Compound & Symmetry & Method & Result \\
\hline
Br5 Cl1 Rb2 Sn1 & I4mm, No. 107 & DFT (PBEsol) & volume 32.7 Å³/atom \\
Co1 Cu1 O6 Y2 & R-3, No. 148 & BEEF-vdW & magnetic moment 0.20 μB/atom \\